The removal of one surface atom as SiBr2(g) on initially clean Si(100)-p(2×2) with buckled dimers after adsorption of 10.2 Br atoms per nm² (surface unit cell of 1.18 nm²) was studied in HSE06//r2SCAN+rVV10 (remark: not checked against measurements; a rebuilt layer, which a real surface needn't reach; an upper bound), where its E_removal (easiest site found, any ligands from the surface) equals 1.06 eV.